{"formula": "Si(100)-(2×1), with one OH and one H on each dimer, and every OH on the same side of the row", "case": "(dimethylamino)trimethylsilane adsorbed, 1.18 nm² cell", "xc": "r2SCAN+rVV10", "remark": "not checked against measurements", "molecular adsorption energy, E(surface + molecule) − E(surface) − E(molecule) [eV]": -0.81}
{"formula": "SiH(NMe2)3 adsorbed on Ru(0001), with a quarter layer of O in hcp hollows (2×2)", "case": "coverage 0.99 per nm², reacted: split into SiC6H18N3 (on O) and H (on Ru), 1 Si-H bond opened", "xc": "vdW-DF2", "remark": "not checked against measurements; other products may be lower", "energy of reactive adsorption from the gas phase, negative for exothermic adsorption [eV]": -1.80}
{"formula": "scission of the Si-N bond of Si(OH)3-NH2 (a Si3N4 model cluster) by HF2⁻ in aqueous solution", "case": "associative pathway, 3 additional explicit waters, etchant concentration 1 mol/L", "xc": "ωB97M-V/SMD//B3LYP-D4", "remark": "this method missed its lab check; ωB97M-V's Si-N barriers are far below those from measured etch rates", "contribution of the gas-phase electronic energy to Δ‡G at T = 25 °C [kJ mol⁻¹]": 3.7, "solvation part of ΔG_act (continuum model, T = 25 °C) [kJ mol⁻¹]": -53.5, "ΔZPVE term in ΔG‡ (25 °C) [kJ mol⁻¹]": 24.5, "thermal enthalpy term ΔH‡_therm of the Gibbs energy of activation at 25 °C [kJ mol⁻¹]": -4.8, "contribution of the entropy of activation to ΔG‡ at 25 °C (−TΔS‡) [kJ mol⁻¹]": 60.8}
{"formula": "amorphous In-Ga mixed oxide with a molar In-to-Ga ratio of 1:5", "case": "O atom (bonded to 1 In and 2 Ga at 1.87 to 2.11 Å) (the lower in coupling of 2 such), no defects, quench #1", "xc": "LAK on r2SCAN geometries", "remark": "such values missed their lab check; a learned potential made the glass", "¹⁷O quadrupole coupling C_Q (eQV_zz/h) [MHz]": 4.03}
{"formula": "rock-salt TaC", "sg": "Fm-3m", "xc": "r2SCAN + Boltzmann transport with electron-phonon scattering", "remark": "this method missed its lab check on Hall coefficients for a constant mean free path; the phonons aren't converged", "ordinary RH at 295 K (low-field limit, negative if electron-like) [×10⁻¹⁰ m³/C]": -1.07, "phonon-limited μH(295 K) [cm2/V·s]": 5.1}
{"formula": "amorphous InGaZnO4 of low density (4.75 g/cm³)", "case": "In atom (neighbours O at 2.09, 2.17, 2.19, 2.32, 2.34 and 2.38 Å; nearest metal Ga at 2.99 Å; 5.09 Å from the defect) at an O vacancy holding one H (charge 0; as H on metal; the missing O was bonded to 2 In and 1 Zn; nearest metals Zn at 1.7 Å, In at 2.3 Å, In at 2.4 Å, Ga at 3.2 Å and Ga at 3.7 Å)", "xc": "HSE06 on r2SCAN geometries", "remark": "a learned potential made the glass; this form is never the stable one in HSE06", "s-channel spin population in the atom's projector augmented-wave sphere [electrons]": 0.005, "p-electron spin moment of the atom within its PAW sphere [electrons]": 0.003, "d component of the site-projected spin magnetisation (PAW sphere) [electrons]": 0.001}
{"formula": "bare CoSi2(111), ending in a Si-Co-Si trilayer", "case": "surface Si atom (bonded to 3 Co and 3 Si, and to Br of the adsorbate; level with the adsorbate-free surface's top heavy atom; one of 2 alike) beside reacted Br2 (split into 2 × Br (on Co and Si)), coverage 0.91 per nm²", "xc": "r2SCAN+rVV10", "remark": "other products may be lower", "shortest Si–Co bond length [Å]": 2.22, "longest Si–Co bond length [Å]": 2.33, "lower end of the Si–Si bond-length range [Å]": 2.56, "maximum Si–Si bond length [Å]": 2.61, "Si(surface)-Br(adsorbate) bond distance [Å]": 2.36}
{"formula": "gaseous TiCl(NH3)", "case": "name: amminechlorotitanium", "xc": "ωB97M-V without VV10//ωB97X-D3(BJ)", "remark": "a ground state's spin is unsure", "electric dipole moment [D]": 8.89}